Ge–F bond cleavage in Ge(OH)3-F by HCl in aqueous solution, 3 additional explicit water molecules, 1 M preassociated etchant, associative pathway by ωB97M-V/SMD//B3LYP-D4 (remark: this method missed its lab check) → ΔGRC relative to isolated reactants (T = 25 °C) 15.0 kJ mol⁻¹, ΔG_TS1 relative to the sum of the isolated reactants (Ge–Cl bond making, T = 25 °C) 17.6 kJ mol⁻¹, relative Gibbs energy of the intermediate adduct (25 °C, separated reactants taken as zero) 5.9 kJ mol⁻¹, Gibbs free energy of TS2 (Ge–F bond cleavage with H transfer) relative to the separated reactants at 25 °C 28.6 kJ mol⁻¹, Gibbs energy ΔG of the post-reactive complex relative to the reactants at infinite separation (25 °C) 12.4 kJ mol⁻¹
breaking of the Si-N bond by NH2O⁻(aq) in SiN_x modeled as the cluster SiF3-N(SiH3)2, 3 extra explicit H2O, [etchant] = 1 M, associative pathway by ωB97M-V/SMD//B3LYP-D4 (remark: this method missed its lab check) → ΔGRC relative to isolated reactants (T = 25 °C) 273.7 kJ mol⁻¹, G_rel of the 1st intermediate (adduct, T = 25 °C, referenced to separated reactants) -29.9 kJ mol⁻¹, G(TS2) − G(separated reactants) for the Si–O bond-forming and H-transfer step at 25 °C -17.0 kJ mol⁻¹, Gibbs free energy of the second intermediate (adduct) relative to the separated reactants at 25 °C -73.7 kJ mol⁻¹, ΔG(TS3, Si–N cleavage) vs. separated reactants at 25 °C -56.4 kJ mol⁻¹, Int3 adduct free energy vs. free reactants (25 °C) -91.1 kJ mol⁻¹
aqueous cleavage of the Si-O bond of Si(C3H7)(OH)2-OSiH3 (a cluster model of a low-k film or a silane's monolayer) by OH⁻, 3 extra explicit H2O, [etchant] = 1 M, associative pathway by PBE0-D3(BJ)/SMD//B3LYP-D4 (remark: this method missed its lab check) → ΔGRC relative to isolated reactants (T = 25 °C) -11.6 kJ mol⁻¹, ΔG_TS1 relative to the sum of the isolated reactants (Si–O bond making, T = 25 °C) 55.3 kJ mol⁻¹, relative Gibbs energy of the intermediate adduct (25 °C, separated reactants taken as zero) 40.2 kJ mol⁻¹, ΔG‡(TS2) with respect to the separated reactants for Si–O bond scission at 25 °C 45.6 kJ mol⁻¹, Gibbs energy ΔG of the post-reactive complex relative to the reactants at infinite separation (25 °C) -11.7 kJ mol⁻¹
breaking of the Si-N bond by NH2O⁻(aq) in SiN_x modeled as the cluster Si(NHSiH3)2F-NHSiH3, 3 extra explicit H2O, [etchant] = 1 M, associative pathway by r²SCAN-D4/SMD//B3LYP-D4 (remark: this method missed its lab check) → ΔGRC relative to isolated reactants (T = 25 °C) 10.6 kJ mol⁻¹, G_rel of the 1st intermediate (adduct, T = 25 °C, referenced to separated reactants) -23.2 kJ mol⁻¹, Gibbs free energy of the second intermediate (adduct) relative to the separated reactants at 25 °C 18.6 kJ mol⁻¹, ΔG(TS3, Si–N cleavage) vs. separated reactants at 25 °C 33.4 kJ mol⁻¹, Gibbs energy ΔG of the post-reactive complex relative to the reactants at infinite separation (25 °C) -52.7 kJ mol⁻¹